DFT results

Q: What does rev-vdW-DF2 give for solid Os(C9H12)(C6H10)(CO) (C9H12 has SMILES C1=CC2CC=CC(C1)C2, C6H10 has SMILES C=C(C)C(=C)C) (molecular crystal, space group P-1, 2 formula units per primitive cell, hypothetical packing copied from the Ru analogue)?
A: The density is 2.093 g/cm³ and the lowest optical phonon wavenumber at Γ is 36 cm-1.

Q: What does r2SCAN+rVV10 give for P42/nmc-phase Hf0.75Zr0.25O2 whose cation sites are 6.25% Al and whose O sites are 1.56% vacant, the vacancies compensating the dopant (stress-free, one quasi-random Hf23Zr7Al2O63 cell) (remark: the tetragonal cell is distorted, and is tetragonal only on average)?
A: The density is 9.128 g/cm³.

Q: What does rev-vdW-DF2 give for solid Al2(C7H16NO)2(tBu)4 (C7H16NO has SMILES CC(C)(C)NCCC[O-]) (molecular crystal, space group C2/c, 4 formula units per primitive cell, hypothetical packing copied from the Ga analogue, an ordered model of a disordered crystal)?
A: The density is 1.055 g/cm³ and the lattice constant along the unique axis is 11.054 Å.

Q: What does r2SCAN+rVV10 give for tetragonal (P42/nmc) Hf0.5Zr0.5O2 with Ag on 6.25% of the cation sites and compensating vacancies on 4.69% of the O sites (stress-free, one quasi-random Hf15Zr15Ag2O61 cell) (remark: the tetragonal cell is distorted, and is tetragonal only on average)?
A: The density is 8.104 g/cm³ and the effective polar phonon frequency is 262 cm-1.

Task: estimate the PBEsol result for antisite disorder in TiSi [Pnma] (long-range order parameter 0.90, where 1 is ordered and 0 random, begun with parallel moments) (remark: relaxed without spin).
Answer: density 4.29 g/cm³ and volume change from the perfect crystal with as many sites (uncertain by 0.5 points or more) 1.3 %

Task: estimate the PBEsol result for randomly placed Y vacancies in YAl [Cmcm] (6.2 per 100 lattice sites, or 12% of the Y sites) (remark: even the perfect host changes shape in PBEsol, so it may not keep this structure; the lattice partly rebuilt itself on relaxing; a cell changed shape, which a film might not allow).
Answer: density 3.88 g/cm³ and volume change from the perfect crystal with as many sites (uncertain by 0.5 points or more) -9.1 %

Q: What does PBEsol give for randomly distributed substitutional Ge on Ta sites in Ta [Im-3m] (3.0 per 100 lattice sites)?
A: The density is 16.9 g/cm³ and the volume change from the perfect crystal with as many sites (uncertain by 0.5 points or more) is -0.4 %.

Q: What does r2SCAN+rVV10 give for monoclinic (P21/c) Hf0.5Zr0.5O2 with C on 3.12% of the anion sites and compensating vacancies on 3.12% of the O sites (stress-free, one quasi-random Hf16Zr16C2O60 cell)?
A: The density is 7.884 g/cm³ and the effective polar phonon frequency is 352 cm-1.